formula; system; method; remark; Gibbs energy of the reactant complex relative to the separated reactants (25 °C) [kJ/mol]; Gibbs energy of the intermediate relative to the separated reactants (adduct, 25 °C) [kJ/mol]; Gibbs energy of the second transition state relative to the separated reactants (Si-O forms, Si-Si breaks, O-O breaks and H transfer, 25 °C) [kJ/mol]; Gibbs energy of the product complex relative to the separated reactants (25 °C) [kJ/mol]
Si-Si bond of SiHF-Si on an edge of an H-terminated ten-atom silicon cluster (a (100) surface model), oxidized by H2O2 in the presence of NH3 in water; extra explicit H2O: 3, etchant: 1 M and preassociated, oxidation: multistep; ωB97M-V/C-PCM//B3LYP-D4; this method missed its lab check; 21.9; 5.1; 28.5; -493.1